orthorhombic Ga₃P₂Sb in Imm2, orthorhombic by DFT (PBEsol) -> density 4.823 g/cm³, mean distance to the nearest neighbour 2.396 Å, lattice constant a 3.995 Å, lattice constant b 11.98 Å, lattice constant c 5.652 Å, mean distance from the Ga site to its 4 nearest neighbours 2.452 Å